r2SCAN on r2SCAN+rVV10 geometries gives a surface Mo atom (bonded to H, O and 10 Mo; 1.1 Å below the adsorbate-free surface's top heavy atom) beside intact adsorbed SiH3(NMe2) on Mo(110), with half a layer of O in threefold hollows (2×1) (coverage 0.89 per nm²) (remark: at best metastable, as a reacted form is lower) a ground-state partial charge on Mo from Bader analysis of 0.44 e and a q_Bader(Mo) with the core hole (hole charge included) of -0.01 e.